ωB97M-V//ωB97X-D3(BJ) run on gaseous WF3(OH), name: trifluoro(hydroxo)tungsten finished: contribution of tungsten 5d atomic orbitals to the molecular orbital that loses an electron on vertical ionization = 67 %, contribution of tungsten 6s atomic orbitals to the molecular orbital that loses an electron on vertical ionization = 26 %, contribution of fluorine 2p atomic orbitals to the molecular orbital that loses an electron on vertical ionization = 4 %, rms radius of the orbital vacated by ionization without geometry relaxation = 1.4 Å